Calculated properties

r²SCAN predicts that the oxygen-carbon pair (ON–CB) in h-BN (space group P63/mmc) (at the measured lattice, charge 0, Cs symmetry) has an average distance between the defect O atom and 2 neighboring B atoms of 1.391 angstrom, an average distance between the defect C atom and 2 neighboring N atoms of 1.406 angstrom and a total magnetic moment (spin contribution) of 0 Bohr magnetons.